Computed values

formula  case  method  remark  E_seg at the most stable site vs. the same site type in bulk CuAl2 (negative if bound) [eV]
θ-CuAl2 (101)[010] STGB containing Ti substituted for Al  boundary loaded with 1.08 solute atoms per nm²  RPBE  not checked against measurements; a lower structure of the clean boundary exists  -0.14